{"formula": "vacuum-separated HfO2 (101) slab containing 8 cation planes and constructed from the non-centrosymmetric orthorhombic structure (space group Pca2_1)", "case": "polar axis ∥ c, 1 O_ads (peroxide)/36 Å² on each face", "xc": "r2SCAN on r2SCAN+rVV10 geometries", "remark": "not checked against measurements; includes the effect of the field from its faces' net charge; it may have no barrier to the lower form; only metastable", "surface excess energy per unit area relative to the parent crystal and gaseous O2 at 0 K, averaged over both sides [J/m²]": 2.099, "relative energy ΔE taking the bulk m-phase (P21/c) and isolated O2 at 0 K as zero [meV per cation]": 657.8, "peroxide formation energy per added O, referenced to the clean slab and O2 (negative = exothermic) [eV]": 0.003}
{"formula": "CNC(CH2)NC adsorbed on Ni(111)", "xc": "rev-vdW-DF2", "nearest surface Ni distance from adsorbate C [Å]": 1.86, "longest C–N bond in the adsorbed species [Å]": 1.39, "adsorbate C–C bond length [Å]": 1.36, "C-H bond length of the adsorbed species [Å]": 1.09}
{"formula": "low-density a-InGaZnO4 model with ρ = 5.53 g·cm⁻³", "case": "O atom (neighbours Ga at 1.84 Å (which has 3 O), Zn at 2.07 Å (4 O), Zn at 2.12 Å (4 O), In at 2.18 Å (6 O); 2.47 Å from the defect) at an O vacancy (charge +1; the missing O was bonded to 2 In, 1 Ga and 1 Zn; nearest metals Ga at 1.7 Å, Zn at 2.0 Å, In at 2.5 Å, In at 2.9 Å and Ga at 3.2 Å)", "xc": "HSE06 on r2SCAN geometries", "remark": "a learned potential made the glass; this form is never the stable one in HSE06", "l = 0 component of the spin population in the atom's PAW augmentation sphere [electrons]": 0.005, "on-site p spin magnetisation within the PAW radius [electrons]": 0.052}
{"formula": "Pd(OH) + O⁺ + 2e⁻ channel in the electron ionization of gas-phase PdO(OH)", "xc": "PBE0-D3(BJ)//ωB97X-D3(BJ)", "remark": "not checked against measurements", "0 K thermochemical limit for the reaction [eV]": 16.67}
{"formula": "β-trisilicon tetranitride", "case": "Os on the Si site, total magnetization (μB): 2 for q = -4, 1 for q = -5, metastable minimum for q = -5", "xc": "DD-r2SCAN", "remark": "one charge is never the lowest (negative U); the spin is unsure; an unsure charge correction", "(4-/5-) charge transition level above the VBM [eV]": 5.90, "(4-/5-) charge transition level below the CBM [eV]": 1.05}
{"formula": "amorphous Al2O3 with 7.2 OH per nm²", "case": "reaction Mo(CO)6 → Mo(CO)5* + CO at a full inhibitor layer of bis(dimethylamino)dimethylsilane (bound by SiMe2(NMe2)2 + H* → SiC4H12N* + C2H7N; 1.8 per nm²), less one molecule per cell,, 1.11 nm² cell", "xc": "HSE06-D3(BJ)//r2SCAN+rVV10", "remark": "not checked against measurements; one patch of a glass that a learned potential made; the slab has a lower form", "energy change of reaction from isolated reactants to adsorbed products [eV]": -0.48, "ΔE_r for non-interacting reactants going to non-interacting products [eV]": -0.23}
{"formula": "the aqueous cleavage of the Si-Si bond of SiH(SiH3)2-SiH3 (a cluster model of silicon) by water (helped by H3PO4)", "case": "3 further explicit waters, etchant at 1 mol/L, associative path", "xc": "PBE0-D3(BJ)/SMD//B3LYP-D4", "remark": "this method missed its lab check; the change with temperature is unreliable", "log10(k_Eyring/s⁻¹) per bond at 80 °C with 1 mol/L etchant": -12.7, "log10(k_Eyring/s⁻¹) per bond at 160 °C with 1 mol/L etchant": -9.8}
{"formula": "carbon at the coincidence-lattice interface between Ru(0001) and the N-terminated (0001) face of WC-type TaN", "case": "solute coverage 1 atom per 1.01 nm², 16:13 coincidence cell, 13.9° rotation, TaN strained 2.2% and 2.2%", "xc": "PBEsol", "remark": "the same calculation in r2SCAN missed its lab check; an idealized interface, with no sites tried inside the TaN; the fracture surfaces are metastable", "solute-induced change in the work of separation per solute atom in the Rice-Wang model, solute on the Ru side after fracture (negative = embrittling) [eV]": -0.97}
{"formula": "Al0.25Ga0.75N coherently grown on (0001)-oriented GaN", "case": "N atom (bonded to 1 Al at 1.91 Å and 3 Ga at 1.95 Å; 5.1 Å from the defect's centre; 4.2 Å into the Al0.25Ga0.75N from the interface at the N face (000-1) of GaN) at an N vacancy (charge +1; 0.9 Å into the GaN from the interface at the N face (000-1) of GaN) in a stack", "xc": "r2SCAN ΔSCF on HSE06 geometries", "remark": "atoms' shifts narrowly missed their lab check; one small model of the interface; the alloy is an ordered stand-in", "E_B(N 1s, with defect) − E_B(N 1s, same atom without defect) [eV]": 0.36}
{"formula": "dissociation of adsorbed CH2NH2 into adsorbed CH2 and NH2 on the Si-terminated NbSi2(10-12) surface", "xc": "RPBE//rev-vdW-DF2", "forward barrier E_a,fwd, referenced to the adsorbed reactant [eV]": 1.19}
{"formula": "diamond (100) surface, initially bare with (2×1) symmetric dimers, with 23.7 × 10¹⁴ F atoms/cm² adsorbed", "case": "reaction HF(g) → F(surface) + 1/2 H2(g), 1.01 nm² surface cell", "xc": "RPBE//r2SCAN+rVV10", "remark": "r2SCAN+rVV10 missed its lab check on metals; a rebuilt layer, which a real surface needn't reach; r2SCAN+rVV10's magnetism here may be an artefact", "average ΔE of reaction over the coverage range from zero to the present coverage [eV]": 0.01}
{"formula": "clean GaN(10-10)", "case": "reaction SiH4(g) → SiH3* + H* (dissociative adsorption; SiH3 goes to the N atom and H to the Ga atom) at two bonded surface atoms (bare Ga and bare N), 1.32 nm² cell", "xc": "ωB97M-V//r2SCAN+rVV10", "remark": "not checked against measurements", "ΔE_ads before reaction (negative if bound) [eV]": -0.49, "reaction energy from separated reactants to product [eV]": -2.60}
{"formula": "cubic boron monoarsenide", "sg": "F-43m", "case": "C on the B site, +1 charge state, 1 × 10²⁰ defects per cm³, excluding phonon scattering by free carriers", "xc": "HSE06 (partly with r2SCAN force constants) + T-matrix and Boltzmann transport", "remark": "the same calculation in r2SCAN missed its lab check on dopants that give free carriers", "average defect scattering rate of 1.5 THz phonons from the force-constant difference alone [ns⁻¹]": 0.0044, "average defect scattering rate of 2 THz phonons from the force-constant difference alone [ns⁻¹]": 0.017, "average defect scattering rate of 3 THz phonons from the force-constant difference alone [ns⁻¹]": 0.13, "average defect scattering rate of 4 THz phonons from the force-constant difference alone [ns⁻¹]": 0.76, "average defect scattering rate of 6 THz phonons from the force-constant difference alone [ns⁻¹]": 5.8, "average defect scattering rate of 8 THz phonons from the force-constant difference alone [ns⁻¹]": 5.0}
{"formula": "the aqueous cleavage of the Ge-O bond of GeF3-OGe(OH)3 (a cluster model of GeO2) by HF2⁻", "case": "3 further explicit waters, etchant at 1 mol/L, associative path", "xc": "r2SCAN-D4/SMD//B3LYP-D4", "remark": "this method missed its lab check; the change with temperature is unreliable", "log10(k_Eyring/s⁻¹) per bond at 80 °C with 1 mol/L etchant": 5.6}
{"formula": "BuSH adsorbed on amorphous SiO2 with 2.1 OSiMe3 and 2.1 OH per nm²", "case": "coverage 0.69 per nm², intact", "xc": "ωB97M-V//r2SCAN+rVV10", "remark": "not checked against measurements; one small patch, and a learned potential made the glass; the surface is metastable, as it has a lower form", "adsorption energy, negative when adsorption is favourable [eV]": -0.73}
{"formula": "YAG (yttrium aluminium garnet)", "sg": "Ia-3d", "case": "P on the O site", "xc": "r2SCAN with HSE06 band edges", "remark": "the host's gap may be too narrow; this method missed its lab check", "(+/0) charge transition level above the VBM [eV]": 3.63, "(+/0) charge transition level below the CBM [eV]": 2.62, "(0/-) charge transition level above the VBM [eV]": 3.89, "(0/-) charge transition level below the CBM [eV]": 2.36}
{"formula": "wurtzite AlN with B on 16.7% of the cation sites", "case": "(0001) film at +1% biaxial strain, one quasi-random Al40B8N48 cell, single domain", "xc": "r2SCAN+rVV10", "clamped-ion piezoelectric coefficient e33 [C m⁻²]": -0.42, "relaxed-ion minus clamped-ion piezoelectric constant e33 [C m⁻²]": 1.93, "C33 (clamped-ion) [GPa]": 499}
{"formula": "gas-phase dissociative electron attachment e⁻ + Cu(NMe2) → Cu + NMe2⁻", "xc": "CCSD(T)//ωB97X-D3(BJ)", "remark": "not checked against measurements", "0 K thermochemical limit for the reaction [eV]": 1.59}
{"formula": "Ti(C6H6)2 adsorbed on N/Ti-terminated TiN(100)", "xc": "detailed balance with unit sticking on optB88-vdW//rev-vdW-DF2", "remark": "the same calculation in rev-vdW-DF2 missed its lab check on binding energies", "log10 of the rate constant for desorption in s⁻¹ at 200 °C": 5.9, "log10 of the rate constant for desorption in s⁻¹ at 300 °C": 7.7, "log10 of the rate constant for desorption in s⁻¹ at 400 °C": 9.0}
{"formula": "AlN(10-10) with 1 ML of NH2 on Al and 1 ML of H on N (1 ML = one per top-layer atom of that element)", "case": "Al atom (in AlBr2; bonded to 2 Br, and to 3 N of the surface) of the adsorbed product of the step N-H* + AlBr3 → N-AlBr2* + HBr, coverage 1.08 × 10¹⁴ cm⁻²", "xc": "r2SCAN ΔSCF on r2SCAN+rVV10 geometries", "remark": "not checked against measurements; the product may have lower forms", "ΔE_B(Al 2p3/2) relative to Al bound to 3 Br in AlBr3(g) [eV]": -3.62, "Al 2p3/2 initial-state shift vs. Al bound to 3 Br in AlBr3(g) [eV]": -2.42, "final-state contribution to the Al 2p3/2 core-level shift relative to Al bonded to 3 Br in gas-phase AlBr3 [eV]": -1.20}
{"formula": "one Al atom on free-standing monolayer 1T-PtSe2 with one Pt vacancy", "xc": "HSE06+rVV10 on r2SCAN+rVV10 geometries", "remark": "the same calculation in r2SCAN+rVV10 missed its lab check", "relative energy of the permeation transition state (reference: isolated atom) [eV]": -2.47, "energy at the through-sheet saddle point with respect to an adatom on the defect-free sheet [eV]": -0.65}
{"formula": "reaction HI* → H* + I* on Al-terminated θ-CuAl2(001) precovered with 10.9 F per nm²", "case": "surface cell area 1.46 nm²", "xc": "harmonic transition-state theory on rev-vdW-DF2", "remark": "this method missed its lab check on clean surfaces' barriers; the layer has a lower arrangement that the search missed; the surface itself rearranges; counts from the reactant's rearranged layer; the top may be too high, as its layer is in a higher form than the reactant's; the search may have missed a lower arrangement of the layer; may include a further rebuilding of the surface; any barrier to entering the layer is left out; only an estimate, as no saddle converged", "base-10 logarithm of the reaction probability per incident gas molecule at 300 °C, if not blocked by the layer": -2.3}
{"formula": "CO/m-ZrO2(-111) adsorption system, fluorinated surface with 18.0 fluorine atoms/nm²", "case": "molecular adsorbate, areal density 0.75 nm⁻²", "xc": "rev-vdW-DF2//r2SCAN+rVV10", "remark": "not checked against measurements; the surface is metastable, as it has a lower form", "adsorption energy, negative when adsorption is favourable [eV]": -0.29}
{"formula": "bimolecular gas-phase exchange In(CH3)3 + AlH3 → InH(CH3)2 + AlH2(CH3)", "xc": "CCSD(T)//ωB97X-D3(BJ)", "remark": "not checked against measurements", "molar reaction enthalpy Δ_rH at T = 298 K [kJ/mol]": -18.5}
{"formula": "amorphous oxide with a metal composition of In:Ga:Zn = 2:1:3", "case": "O atom (neighbours Zn at 1.94 Å (which has 4 O), In at 2.15 Å (5 O), Zn at 2.16 Å (5 O), In at 2.24 Å (5 O); 3.34 Å from the defect) at an O vacancy holding one H (charge +1; as H on metal; the missing O was bonded to 1 In and 2 Zn; nearest metals Zn at 2.0 Å, Zn at 2.2 Å, In at 2.5 Å, Zn at 3.0 Å and In at 3.1 Å)", "xc": "HSE06 ΔSCF on r2SCAN geometries", "remark": "not checked against measurements; a learned potential made the glass; without the cell's charged background, about 0.2 eV higher per unit of positive charge", "ΔE_B(O 1s) with respect to the pristine-film O average [eV]": -0.31}
{"formula": "Zn/Zr co-substituted wurtzite AlN with cation-site fractions of 16.7% Zn and 16.7% Zr", "case": "(0001) film, +2% biaxial strain, one Al32Zn8Zr8N48 SQS", "xc": "r2SCAN+rVV10", "effective number of nearest neighbors of N": 3.8, "average length of bonds to N [Å]": 1.955}
{"formula": "dissociation of rearranged MoHF4⁺ into MoHF3 and F⁺ in the gas phase", "xc": "ωB97M-V//ωB97X-D3(BJ)", "remark": "not checked against measurements; spin-contaminated; lacks the spin-orbit correction", "0 K dissociation energy [eV]": 11.98}
{"formula": "the gas-phase dissociative ionization e⁻ + SnF(NH2)2 → Sn(NH2)2 + F⁺ + 2 e⁻", "xc": "PBE0-D3(BJ)//ωB97X-D3(BJ)", "remark": "not checked against measurements", "0 K thermochemical limit for the reaction [eV]": 20.58}
{"formula": "thermal ALD of Rh on Rh(111) from Rh(Me-amd)(CO)2, then NH3, then H2", "case": "doses: 10 Pa for 2 s then 100 Pa for 10 s then 100 Pa for 10 s, with 5 s purges, Me-amd: N,N'-dimethylacetamidinate", "xc": "a mean-field microkinetic model on rev-vdW-DF2 (worse than guessing on published processes)", "remark": "this model missed its lab check; the model has no sink for the precursor's carbon, so any that stays limits growth; self-limited growth", "net per-cycle Rh growth at 300 °C [atoms/nm²]": 4.2}
{"formula": "the aqueous cleavage of the Si-O bond of Si(OCH3)2(CH2OC(O)(CH2CH2CH3))-OCH3 by acid hydrolysis with H3O⁺", "case": "3 further explicit waters, etchant at 1 mol/L, associative path", "xc": "B3LYP-D4/C-PCM", "remark": "this method missed its lab check; probably too high, as the hydronium must stay beside the bond", "Gibbs free energy rise ΔG (25 °C, between the two barrier-defining points of ωB97M-V) [kJ/mol]": 73.2}
{"formula": "clean NiAl(110)", "case": "I atom (bonded to 2 Ni and Al of the surface; one of 3 alike) of reacted SiI4 (split into Si (on Al and Ni) and 4 × I (on Al and Ni)), coverage 1.08 × 10¹⁴ cm⁻²", "xc": "r2SCAN on r2SCAN+rVV10 geometries", "remark": "other products may be lower", "Bader effective charge of iodine in the ground state [e]": -0.43, "Bader charge on core-ionised I, counting the hole's positive charge [e]": -0.05, "increase in the adsorbate's Bader electron population with the core hole (an overestimate of the charge transfer)": 0.71, "spread of the I 3d5/2 initial-state shifts across like atoms (highest minus lowest) [eV]": 0.10}
{"formula": "H-covered Si(001)-2×1, with one P atom just under the site", "case": "reaction Si3H8(g) + H* → SiH3* + Si2H6(g) (exchange with a surface group; the molecule's Si atom gives one of its own H atoms to the leaving group, and takes the surface's) at a surface Si atom, 2.36 nm² surface cell", "xc": "r2SCAN+rVV10", "remark": "other bonds change too", "difference in zero-point energy between the separated products and the separated reactants (products minus reactants) [eV]": 0.00}